Computed values

Formula; System; Theory; Remark; Result
amorphous InGaZnO_x (In/Ga/Zn molar ratio 4/1/1); "O atom (bonded to 4 In; 3.70 Å from the defect) at interstitial H (charge +1; as a hydroxyl; nearest metals Zn at 2.4 Å, In at 2.5 Å, In at 2.6 Å, In at 2.7 Å and In at 2.7 Å)"; LAK on r2SCAN geometries; "such values missed their lab check; a learned potential made the glass"; ¹⁷O NMR quadrupolar coupling parameter C_Q 1.83 MHz
amorphous InGaZnO4 of low density (5.24 g/cm³); O atom (bonded to 2 In and 1 Ga at 1.84 to 2.12 Å), defect-free, quenched sample 1; DFT-r2SCAN; "such values missed their lab check; a learned potential made the glass"; "¹⁷O NMR quadrupolar coupling parameter C_Q 4.47 MHz; η_Q 0.11"
amorphous InGaZnO_x (In/Ga/Zn molar ratio 3/1/1); "O atom (bonded to 2 In, 1 Ga and 1 Zn; 2.59 Å from the defect) at an O vacancy holding one H (charge -1; as H on metal; the missing O was bonded to 3 In and 1 Ga; nearest metals Ga at 1.7 Å, In at 2.4 Å, In at 2.6 Å, In at 2.9 Å and In at 3.4 Å)"; HSE06 on r2SCAN geometries; "such values missed their lab check; a learned potential made the glass; it may ionize in a larger cell; metals trap two of the electrons, and in HSE06 such forms are almost never as stable as charge +1; includes a lasting rearrangement of the glass"; ¹⁷O NMR quadrupolar coupling parameter C_Q 2.33 MHz
amorphous InGaZnO_x (In/Ga/Zn molar ratio 1/3/6); "O atom (bonded to 2 Ga and 1 Zn; 3.22 Å from the defect) at interstitial H (charge +1; as a hydroxyl; nearest metals Ga at 2.4 Å, In at 2.6 Å, In at 2.6 Å, Zn at 2.7 Å and Zn at 2.9 Å)"; HSE06 on r2SCAN geometries; "such values missed their lab check; a learned potential made the glass"; ¹⁷O NMR quadrupolar coupling parameter C_Q 5.24 MHz